Calculated properties

Crystal, System, Method, Remark, QCC C_Q for Zn-67 [MHz], Asymmetry parameter of the nuclear quadrupole interaction
amorphous indium zinc oxide with an atomic In:Zn ratio of 1:5, "Zn atom (bonded to 4 O at 1.95 to 2.03 Å) (the lower in coupling of 2 such), non-defective cell, melt-quench realization 4", r²SCAN, such values missed their lab check; a learned potential made the glass, -10.0, 0.63